RPBE-D3//r2SCAN+rVV10 predicts that atomic O adsorbed on bare wurtzite ZnO(10-10) (areal density of adsorbates: 0.75 nm⁻²) (remark: not checked against measurements; a bond of the surface opens) has a binding energy to the surface (negative if bound) of -1.88 eV and an adsorption energy per half O2 molecule consumed, free O2 as reference of 1.02 eV.
harmonic transition-state theory on rev-vdW-DF2 gives bond cleavage in MoH2* yielding MoH* and H* on the Mo/N-terminated (001) facet of β-phase Mo2N (remark: this method missed its lab check on barriers) a log10(kf/s⁻¹) at 200 °C of 6.7, a log10(kf/s⁻¹) at 300 °C of 7.9, a log10(kf/s⁻¹) at 400 °C of 8.8 and a log10 of the reverse rate constant in s⁻¹ at 300 °C, per site at unit coverages of 11.1.
HSE06 (partly with r2SCAN force constants) + T-matrix and Boltzmann transport gives F on C's site in C [Fd-3m] (charge +2, 1 unpaired electron, no free-carrier scattering, 1e20 defects/cm³) (remark: the same calculation in r2SCAN missed its lab check on dopants that give free carriers; leaves out scattering by the defect's spin or reorientation; from a small supercell, whose images affect the defect strongly) an average defect scattering rate of 4 THz phonons from mass contrast alone of 0.014 ns⁻¹, an average defect scattering rate of 6 THz phonons from mass contrast alone of 0.078 ns⁻¹, an average defect scattering rate of 8 THz phonons from mass contrast alone of 0.28 ns⁻¹, an average defect scattering rate of 12 THz phonons from mass contrast alone of 2.2 ns⁻¹, an average defect scattering rate of 16 THz phonons from mass contrast alone of 15 ns⁻¹ and an average defect scattering rate of 24 THz phonons from mass contrast alone of 25 ns⁻¹.
scalar-relativistic r2SCAN gives an isolated pair of neutral He and Tl atoms (lowest electronic state found, relative to the separate atoms) (remark: not checked against measurements) an interaction energy at a separation of 0.1 Å of 9838.6 eV, an interaction energy at a separation of 0.125 Å of 6696.9 eV, an interaction energy at a separation of 0.15 Å of 4760.7 eV, an interaction energy at a separation of 0.2 Å of 2646.0 eV, an interaction energy at a separation of 0.25 Å of 1634.4 eV and an interaction energy at a separation of 0.3 Å of 1085.0 eV.
LDA on r2SCAN+rVV10 geometries predicts that bulk tetragonal (P42/nmc) Hf0.5Zr0.5O2 (ordered alloy, clamped to the polar phase's lattice in its (100) plane, pseudocubic indices, fourfold axis in the plane along the polar phase's long axis) (remark: not checked against measurements) has an energy relative to the polar phase at that lattice of 57 meV per formula unit.
r2SCAN-D4//rev-vdW-DF2 gives the sublimation 1/2 Rh2(C3H3N2)2(CO)4(s) → RhC5H3N2O2(g) (C3H3N2 has SMILES c1cn[n-]c1) (crystal of discrete molecules packed in Pnma, primitive cell of 4 f.u.) (remark: the same calculation in rev-vdW-DF2 missed its lab check on differences between like compounds) a static energy of sublimation ΔE_sub, phonons and molecular vibrations excluded of 176.5 kJ mol⁻¹ and a latent heat of sublimation at 298 K, estimated by subtracting 2RT from the static energy of 171.5 kJ mol⁻¹.
DD-RSH-CAM gives Ni at an interstitial site (Ni_{i}) in 2H-MoSe2 (remark: a lower state may be missing; this method missed its lab check on levels) a ZPL for capture of a valence-band hole (initial charge state +1) of 0.85 eV and a relaxation energy E_rel (hole capture, initial charge +1) of 0.75 eV.
ωB97X-D3(BJ) gives gaseous CCl2Br2⁻ (doublet, anion of: dibromodichloromethane) a zero-point energy EZP of 0.189 eV, a minimum harmonic frequency ω_min of 60 cm⁻¹ and a harmonic wavenumber of the highest-frequency mode of 820 cm⁻¹.
HSE06 gives Sn substituting for In, with H added, near the a-Al2O3/a-In3GaZn2O8 interface (0.0 Å deep in a-Al2O3, measured from interface 1) (remark: one site in one model; not checked against measurements) a binding energy of H relative to a free H atom (positive if bound), charge state +1 before and after binding of 1.67 eV, a binding energy Eb referenced to an isolated H atom, positive for a bound state, for the Fermi level at the valence band maximum of amorphous In3GaZn2O8 of 5.16 eV, an energy gain on capture of a free H atom (positive if bound), Fermi level at the centre of the a-In3GaZn2O8 gap of 4.03 eV and a binding energy with respect to atomic H (positive = exothermic binding) at EF = EC of amorphous In3GaZn2O8 of 2.90 eV.
HSE06 gives La on the Sc site (La_{Sc}) in cubic Sc2O3 (8a site, CN = 6 (O), d_avg = 2.12 Å) a luminescence band width at room temperature for capture of an electron by the defect with charge +1 of 0.77 eV.
PBE0-D3(BJ)//ωB97X-D3(BJ) gives gas-phase dissociative attachment (e + B(SiH3) → SiH3 + B⁻) (remark: not checked against measurements; a structure keeps a stray imaginary mode) a reaction threshold energy from thermochemistry at 0 K of 2.00 eV.
r2SCAN predicts that a Ga atom (neighbours O at 1.81, 1.84, 1.84 and 1.87 Å; nearest metal Ga at 3.00 Å; 4.94 Å from the defect) at an O vacancy (charge +1; the missing O was bonded to 2 Ga and 1 Zn; nearest metals Ga at 1.8 Å, Zn at 2.5 Å, Ga at 2.7 Å, Zn at 3.6 Å and Ga at 3.7 Å) in amorphous Ga-Zn oxide (Ga:Zn = 1:1) (remark: a learned potential made the glass; this form is never the stable one in HSE06) has a s-like net spin within the atom's PAW radius of 0.003 electrons, an atomic p spin population (PAW sphere) of 0.004 electrons and a d component of the site-projected spin magnetisation (PAW sphere) of 0.001 electrons.